Computed values

Nb$_5$Ge$_3$ (I4/mcm, #140) by r²SCAN -> niobium phonon band centre 181 1/cm, germanium phonon band centre 212 1/cm
HfTi2Pd4Sb4 (I-42m) by r²SCAN -> hafnium phonon band centre 126 1/cm, titanium phonon band centre 212 1/cm, palladium phonon band centre 150 1/cm, antimony phonon band centre 138 1/cm
6H-RbMgCl3 (P63/mmc) by r2SCAN+rVV10 -> rubidium phonon band centre 61 1/cm, magnesium phonon band centre 249 1/cm, chlorine phonon band centre 152 1/cm
Rb$_4$Fe$_2$O$_5$ (C2/c, #15) by r2SCAN+U -> rubidium phonon band centre 85 1/cm, iron phonon band centre 267 1/cm, oxygen phonon band centre 346 1/cm
Sr2GaSiP (P21/m) by r2SCAN+rVV10 -> average phonon frequency ⟨ω⟩ 167 1/cm, Debye temperature Θ$_D$ based on the mean phonon frequency ⟨ω⟩ 321 K, largest frequency gap in the phonon band structure 50 1/cm, energy of zero-point lattice vibrations 31.1 meV per atom, heat capacity per unit mass at constant volume and 298 K 0.384 J/g·K
Cs$_2$MnV$_2$O$_6$Br$_2$ (Cmm2, #35) by r2SCAN+U -> cesium phonon band centre 52 1/cm, manganese phonon band centre 150 1/cm, vanadium phonon band centre 408 1/cm, oxygen phonon band centre 416 1/cm, bromine phonon band centre 81 1/cm
C15 ZrZn2 (Fd-3m) by r²SCAN -> zirconium phonon band centre 147 1/cm, zinc phonon band centre 153 1/cm
C$_8$H$_{16}$Ba$_2$O$_{14}$ (P$\bar{1}$, #2) by r2SCAN+rVV10 -> barium phonon band centre 98 1/cm, hydrogen phonon band centre 1693 1/cm, carbon phonon band centre 924 1/cm, oxygen phonon band centre 429 1/cm
BiIn$_2$Se$_4$ (P4/nnc, #126) by r2SCAN+rVV10 -> bismuth phonon band centre 73 1/cm, indium phonon band centre 123 1/cm, selenium phonon band centre 136 1/cm
Cu$_2$Cr$_3$HfS$_8$ (Pmna, #53) by r²SCAN -> copper phonon band centre 142 1/cm, chromium phonon band centre 219 1/cm, hafnium phonon band centre 101 1/cm, sulfur phonon band centre 273 1/cm
Ho2O3 (C2/m) by r²SCAN -> holmium phonon band centre 143 1/cm, oxygen phonon band centre 411 1/cm
ilmenite-type manganese metastannate by r2SCAN+U -> manganese phonon band centre 184 1/cm, tin phonon band centre 210 1/cm, oxygen phonon band centre 434 1/cm
NaSn(C$_2$O$_4$)F·H$_2$O (P$\bar{1}$, #2) by r2SCAN+rVV10 -> sodium phonon band centre 185 1/cm, tin phonon band centre 120 1/cm, hydrogen phonon band centre 1690 1/cm, carbon phonon band centre 963 1/cm, oxygen phonon band centre 471 1/cm, fluorine phonon band centre 275 1/cm
As$_2$Te$_2$S (P$\bar{1}$, #2) by r2SCAN+rVV10 -> arsenic phonon band centre 151 1/cm, tellurium phonon band centre 90 1/cm, sulfur phonon band centre 228 1/cm
Ba$_2$NCl (R$\bar{3}$m, #166) by r2SCAN+rVV10 -> barium phonon band centre 90 1/cm, nitrogen phonon band centre 238 1/cm, chlorine phonon band centre 129 1/cm
ordered Zr$_{0.5}$Ti$_{0.5}$O$_2$ (P2/c, #13) by r²SCAN -> zirconium phonon band centre 209 1/cm, titanium phonon band centre 331 1/cm, oxygen phonon band centre 455 1/cm
Cu$_2$WTe$_4$ (P$\bar{4}$2m, #111) by r2SCAN+rVV10 -> copper phonon band centre 150 1/cm, tungsten phonon band centre 156 1/cm, tellurium phonon band centre 116 1/cm
lithium indium pyrophosphate (P2$_1$, #4) by r²SCAN -> lithium phonon band centre 355 1/cm, indium phonon band centre 174 1/cm, phosphorus phonon band centre 646 1/cm, oxygen phonon band centre 522 1/cm
BaSbSe$_2$F (P$\bar{1}$, #2) by r2SCAN+rVV10 -> barium phonon band centre 99 1/cm, antimony phonon band centre 117 1/cm, selenium phonon band centre 123 1/cm, fluorine phonon band centre 220 1/cm
rutile molybdenum(IV) oxide (P4$_2$/mnm, #136) by r2SCAN+U -> average phonon frequency ⟨ω⟩ 371 1/cm, Debye temperature Θ$_D$ based on the mean phonon frequency ⟨ω⟩ 711 K, largest frequency gap in the phonon band structure 0 1/cm, energy of zero-point lattice vibrations 68.9 meV per atom, heat capacity per unit mass at constant volume and 298 K 0.443 J/g·K
MgMnV(PO$_4$)$_2$F$_2$ (P$\bar{1}$, #2) by r2SCAN+U -> magnesium phonon band centre 342 1/cm, manganese phonon band centre 207 1/cm, vanadium phonon band centre 324 1/cm, phosphorus phonon band centre 634 1/cm, oxygen phonon band centre 506 1/cm, fluorine phonon band centre 311 1/cm
cesium silver niobium selenide (Cs2AgNbSe4) (Fddd) by r2SCAN+rVV10 -> cesium phonon band centre 54 1/cm, silver phonon band centre 88 1/cm, niobium phonon band centre 224 1/cm, selenium phonon band centre 132 1/cm
La$_3$AgSnSe$_7$ (P6$_3$, #173) by r2SCAN+rVV10 -> silver phonon band centre 97 1/cm, lanthanum phonon band centre 101 1/cm, tin phonon band centre 147 1/cm, selenium phonon band centre 137 1/cm
CaAu (Cmcm, #63) by r²SCAN -> calcium phonon band centre 154 1/cm, gold phonon band centre 66 1/cm